DFT results

Formula & Space group & Case & Method & Remark & Result \\
\hline
amorphous Si$_3$N$_4$ with surface densities of 4.3 NH$_2$ and 4.3 NH per nm² & - & reaction [CO2]H* + RuO4 → [CO2]ORuO2(OH)* at a full inhibitor layer of HCOOH (bound by HCOOH + NH2* → CHO2* + NH3; 4.3 per nm²), less one molecule per cell,, 1.16 nm² cell, gas at 10 Pa & transition-state theory on rev-vdW-DF2//r2SCAN+rVV10 & not checked against measurements; its edge-sharing tetrahedra may be unusually reactive; one patch of a glass that a learned potential made; the slab has a lower form; with estimated vibrations & log10 of the site-normalized net reaction rate in s⁻¹ at 150 °C, with competing channels neglected -1.1; log10 of the site-normalized net reaction rate in s⁻¹ at 250 °C, with competing channels neglected -0.8; log10 of the site-normalized net reaction rate in s⁻¹ at 350 °C, with competing channels neglected -0.8 \\
one Zn atom on unsupported monolayer h-BN with a hole formed by removing one N and its three neighbours, its 6 rim atoms replaced with O & - & where it lands & r2SCAN+rVV10 & this method missed its lab check & distance from the sheet's mid-plane 2.23 Å \\
amorphous In-Ga-Zn oxide (In:Ga:Zn = 1:4:1) & - & O atom (bonded to 1 In, 1 Ga and 2 Zn at 1.88 to 2.14 Å), defect-free, quenched sample 1 & HSE06 on r2SCAN geometries & such values missed their lab check; a learned potential made the glass & ¹⁷O C_Q -1.18 MHz \\
α-cristobalite SiO2(101) with 4.9 Cl per nm² & - & (dimethylamino)trimethylsilane adsorbed, 1.63 nm² cell & optB88-vdW//r2SCAN+rVV10 & not checked against measurements & molecular adsorption energy, E(surface + molecule) − E(surface) − E(molecule) -0.58 eV \\
amorphous In-Ga-Zn oxide (In:Ga:Zn = 1:1:2) & - & Zn atom (bonded to 4 O at 1.97 to 2.04 Å), defect-free, quenched sample 4 & HSE06 on r2SCAN geometries & such values missed their lab check; a learned potential made the glass & QCC C_Q for Zn-67 28.4 MHz \\
solid CH3NOSi (SMILES O=C=N[SiH3]) & - & molecular crystal, space group Pnma, 4 formula units per primitive cell & rev-vdW-DF2 & this method missed its lab check on differences between like compounds; melting and decomposition are ignored; a very soft mode may overstate the entropy and pressure; this functional's sublimation energies depend on the pseudopotentials & log10 vapour pressure (Pa) at -150 °C -3.8; log10 vapour pressure (Pa) at -100 °C 1.6; log10 vapour pressure (Pa) at -50 °C 4.5; log10 vapour pressure (Pa) at 25 °C 7.0; temperature at which the vapour pressure of the solid reaches 1 Torr 180 K \\
clean (110) surface of molybdenum & - & methanesulfonic acid adsorbed, 1.12 nm² cell, gas at 10 Pa & transition-state theory on r2SCAN+rVV10 & a lower, reacted state exists & log10(θ) at adsorption-desorption equilibrium for the intact molecule, 250 °C, reactions ignored -1.6 \\
elementary step Ir(acac)2* + H* → Ir(acac)* + acacH* over Ir(111) & - & Hacac: acetylacetone (enol), acac: acetylacetonate & harmonic transition-state theory on rev-vdW-DF2 & this method missed its lab check on barriers; the saddle is only one stage's, and another may be higher; the barrier may be too low, as DFT didn't follow the whole path; DFT didn't follow the whole path & log10 of the forward rate constant in s⁻¹ at 200 °C, per site at unit coverages 2.4; log10 of the forward rate constant in s⁻¹ at 300 °C, per site at unit coverages 4.3; log10 of the forward rate constant in s⁻¹ at 400 °C, per site at unit coverages 5.5; log10 of the backward rate constant in site⁻¹ s⁻¹ at 300 °C and unit coverages 4.1 \\
MoSi$_2$ & I4/mmm & freestanding (110) thin film (t = 0.91 nm), 4 atomic layers, 300 K, current along [1-10] & RPBE on rescaled r2SCAN geometries & not checked against measurements & G$_{ball}$/W 5.70 G₀/nm; ballistic conductance normalised to cross-sectional area 0.483 ×10¹⁵ S/m²; ballistic conductance per area normalized to the bulk value 4.17; (σ/τ)/(σ/τ)_bulk at equal constant τ 3.37 \\
SiMe2(NMe2)2 adsorbed on bare cubic TaN(100), distorted & - & coverage 0.65 per nm², intact & r2SCAN+rVV10 & partly dissociated, with a bond stretched by over 18%; the thin slab distorts; the surface is metastable, as it has a lower form & E$_{def}$(surface) 0.48 eV; E$_{def}$(adsorbate) 3.85 eV; E$_{int}$ between the deformed adsorbate and surface -6.84 eV; non-local van der Waals contribution to the adsorption energy -0.99 eV \\
short-circuited Pt(111)/Pca2_1-Hf$_{0.5}$Zr$_{0.5}$O$_2$(001)/Pt(111) heterostructure & - & 8 cation planes thick, ordered alloy, fcc Pt strained to fit the film, abrupt single-domain model, polarization counted from cubic fluorite, at the interface that the polarization points away from & r2SCAN+rVV10 & not checked against measurements; the electrode is strained by up to 5.7%; an electrode reconstructed & N$_{contacts}$/A for O(film)–Pt(electrode) 7.6 per nm²; minimum d(O–Pt) across the interface (film O, electrode Pt) 1.98 Å; avg. contact length, film O to electrode Pt 1.98 Å; N$_{contacts}$/A for Zr(film)–Pt(electrode) 11.4 per nm²; minimum d(Zr–Pt) across the interface (film Zr, electrode Pt) 3.30 Å; avg. contact length, film Zr to electrode Pt 3.50 Å \\
SiH$_3$CH$_3$* → CH$_3$* + SiH$_3$* on the Si-terminated TiSi(210) surface (b < c < a) & - & - & RPBE//rev-vdW-DF2 & not checked against measurements & ΔE$_r$ (each adsorbed species calculated separately) 0.62 eV \\
a free-standing (110) film of 6 cation layers cut from anatase (I41/amd) TiO2 & - & bare & r2SCAN+rVV10 & not checked against measurements; the k-mesh can miss a band edge & E$_{vac}$ − E$_{VBM}$ averaged over both surfaces 7.38 eV; E$_{ea}$ averaged over the two sides 4.25 eV; computed band gap (counting any surface states) 3.1 eV \\
gaseous HNO & - & name: nitroxyl & ωB97M-V//ωB97X-D3(BJ) & not checked against measurements & IE_v 10.50 eV; adiabatic ionisation energy 10.11 eV; adiabatic electron affinity 0.39 eV; VDE (anion) 0.83 eV \\
monoclinic HfO$_2$ & - & Si–Cu complex (Si$_{Hf}$–Cu$_{i}$), charge +1, C1 symmetry, local vibrational mode: the only one, mainly a stretch of O-Si & r²SCAN & its lab check passed, but had no case like this; the structure may be metastable in r2SCAN; may lie within the host's longitudinal optical band & ²⁸Si→³⁰Si isotope shift of the harmonic frequency for the defect's Si atom -7.3 1/cm \\
added oxygen atom in amorphous Al$_{60}$Ti$_{40}$ & - & mean over cells, without zero-point energy & RPBE on rescaled r2SCAN geometries & not checked against measurements; for H in metallic glasses such barriers are mostly above the measured ones; a learned potential made the glass & E$_a$ per atom for permeation from triplet O$_2$(g) -2.50 eV; E$_a$ for diffusion 1.68 eV \\
TaInSe$_2$ & P$\bar{6}$m2 & - & r2SCAN + Boltzmann transport with electron-phonon scattering & this method missed its lab check on Hall coefficients for a constant mean free path; the lattice has imaginary phonons at 295 K in one or more functionals; the phonons aren't converged & 295 K ordinary Hall coeff. (low field, B along a, − for electrons, + for holes) 5.88 ×10⁻¹⁰ m³/C; ordinary Hall coefficient R$_0$ in the low-field limit (T = 295 K, H ∥ c, negative for electrons) -2.78 ×10⁻¹⁰ m³/C; low-field ordinary Hall constant at 295 K, averaged over field directions (positive if hole-like) 2.99 ×10⁻¹⁰ m³/C; phonon-limited μ$_H$ at 295 K (from directional averages) 3.2 cm² V⁻¹ s⁻¹ \\
clean TiN(100) & - & Cl atom (bonded to Ti of the surface) of adsorbed atomic Cl, coverage 0.86 per nm² & RPBE ΔSCF on r2SCAN+rVV10 geometries & not checked against measurements & Cl 2p3/2 core-electron binding energy shift (ΔCEBE) relative to Cl bound to H in an isolated HCl molecule once the adsorbate-free substrate's work function is added -6.65 eV \\
Ru & P63/mmc & jump of one solute Ir atom into a neighboring Ru vacancy, 2.64 Å jump with fractional vector 0.33, 0.67, 0.5 & RPBE & not checked against measurements & migration barrier 2.46 eV \\
4H-SiC(0001), with one OH on each top Si atom & - & reaction O-H* + MoO2Cl2 → O-MoO2Cl* + HCl (first ligand exchange), 0.98 nm² cell & r2SCAN+rVV10 & on the hexagonally stacked one of this polytype's two terraces & Mo-O bond length of the newly formed bond in the product 1.91 Å \\
calcium-doped wurtzite ZnO (25% of cation sites) & - & stress-free, one quasi-random Zn36Ca12O48 cell, uniform polarization reversal through the layered hexagonal structure & r²SCAN & not checked against measurements & energy barrier for polarization reversal 80.7 meV per formula unit; energy difference between the reversed and initial states at fixed dopant positions 5.2 meV per formula unit; P$_s$ along c (ΔP/2) 70.2 μC cm⁻² \\
BPSG with an atomic ratio B:P:Si = 3:2:14 (modeled as Si$_{28}$B$_6$P$_4$O$_{75}$) & - & reaction B-O + HCl → B-Cl + H-O of one molecule with one B-O bond, at one 1.37 Å bond picked for a low transition state, with the attacked B bonded to 3 O, and the leaving O to 1 B and 1 Si at an angle of 118° to the bond, with the molecule beside it, before it reacts & r2SCAN+rVV10 & the glass is a bond-switching model & leaving-group distance d(B–O_lg) at the attacked B 1.37 Å; B···Cl separation of the attacked centre and the guest molecule's Cl 4.67 Å; distance between the attacking molecule's chlorine and the transferring hydrogen 1.33 Å; distance between the leaving O and the transferred H 4.08 Å \\
amorphous InGaZnO4 (cooled at 3 K/ps) & - & Zn atom (bonded to 4 O; 2.99 Å from the defect) at interstitial H (charge -1; as H on metal; nearest metals Zn at 1.5 Å, Ga at 2.5 Å, Ga at 2.7 Å, In at 2.9 Å and Ga at 3.0 Å) & r²SCAN & not checked against measurements; a learned potential made the glass; usually not the lowest form at this charge; includes a lasting rearrangement of the glass; without the cell's charged background, about 0.2 eV higher per unit of positive charge; with the core hole its sign may differ & Zn 1s binding energy shift without final-state effects, relative to the Zn average in the defect-free film -0.01 eV; initial-state Zn 1s core-level binding energy shift relative to the same atom in the defect-free structure -0.26 eV \\
neutral Ge atom interacting with a neutral Os atom in vacuum & - & lowest electronic state found, head-on collision, by centre-of-mass energy & scalar-relativistic CCSD(T) & not checked against measurements; lacks spin-orbit coupling, which matters here & minimum approach distance at an energy of 1 eV 1.757 Å; minimum approach distance at an energy of 3 eV 1.700 Å; minimum approach distance at an energy of 10 eV 1.571 Å; minimum approach distance at an energy of 100 eV 1.127 Å \\
Ti on the Si site at the (110) twin boundary in MnP-type NiSi & - & one solute atom per 0.68 nm² & RPBE & not checked against measurements; the fracture surfaces are metastable & Rice-Wang ΔW$_{sep}$ per solute, no solute migration to a better surface site after cleavage (< 0 embrittling) 0.54 eV \\
the reaction Ni(CH2CHCH2)* → Ni* + CH2CHCH2* on Ni-terminated δ-Ni2Si(100) (axes b < a < c) & - & - & optB88-vdW//rev-vdW-DF2 & this method puts whole depositions too far uphill & ΔE$_r$ (each adsorbed species calculated separately) -0.09 eV \\
gas-phase reaction In(OEt)3 → InH(OEt)2 + MeCHO & - & - & r2SCAN-D4//PBE0-D3(BJ) & not checked against measurements & one-step enthalpic barrier at 298 K 112.2 kJ mol⁻¹ \\
thermal ALD of RuSi on Ru/Si-terminated CsCl-type RuSi(110) from Ru(CO)5, then SiH4, then H2 & - & doses: 10 Pa for 2 s then 100 Pa for 10 s then 100 Pa for 10 s, with 5 s purges & a mean-field microkinetic model on optB88-vdW//rev-vdW-DF2 (worse than guessing on published processes) & this model missed its lab check; growth from the precursor alone may be false; the model has no sink for the precursor's carbon, so any that stays limits growth; unlimited, CVD-like growth from an endless supply of gas, off the film's composition, with solid SiC favoured & net number of Ru atoms deposited per unit area per cycle at 100 °C 1.8 atoms/nm²; net number of Si atoms deposited per unit area per cycle at 100 °C 2.7 atoms/nm² \\
gas-phase dissociative ionization e⁻ + ZrCl2(NMe2)2 → ZrCl(NMe2)2 + Cl⁺ + 2 e⁻ & - & - & ωB97M-V//ωB97X-D3(BJ) & not checked against measurements & E$_{th}$ (thermochemical, 0 K) 18.22 eV \\
PdHf$_2$H$_2$ & I4/mmm & r2SCAN structure & PBEsol + Boltzmann transport with a constant mean free path & the same calculation in r2SCAN missed its lab check & apparent carrier conc. n$_{Hall}$ at 295 K (from magnitude of avg. R$_H$) 6.84 ×10²² cm⁻³; Hall mobility per nanometre of carrier mean free path (T = 295 K) 1.09 cm² V⁻¹ s⁻¹ \\
(001)-oriented ferroelectric BaTiO$_3$ film (P4mm) sandwiched between short-circuited cobalt-terminated CoAl(001) electrodes & - & 17 cation planes thick, ending in TiO2, CsCl-type CoAl strained to fit the film, abrupt single-domain model, planes counted from the interface that the polarization points away from & r2SCAN+rVV10 & not checked against measurements & layer-resolved out-of-plane cation–anion polar shift (cation layer 1) 0.09 Å; layer-resolved out-of-plane cation–anion polar shift (cation layer 2) 0.08 Å; layer-resolved out-of-plane cation–anion polar shift (cation layer 3) 0.12 Å; layer-resolved out-of-plane cation–anion polar shift (cation layer 4) 0.10 Å; layer-resolved out-of-plane cation–anion polar shift (cation layer 5) 0.12 Å; layer-resolved out-of-plane cation–anion polar shift (cation layer 6) 0.10 Å \\
N3≡Ga• dangling bond near the SiO$_2$/GaN polar-face interfaces & - & 0.7 Å into the GaN from interface 1, the Ga face, (0001), of GaN against SiO2, total charge 0, reaction: among the atoms of Ga• + HF, a step that breaks Ga-O, Ga-F, Ga-O and O-H and forms Ga-F and H-H & LC-ωPBE & one path at one site in one model; a more direct path may be much lower; an end point may not be fully relaxed; may include a change elsewhere in the stack; more than one step, with one saddle converged; not checked against measurements & reverse barrier 0.89 eV \\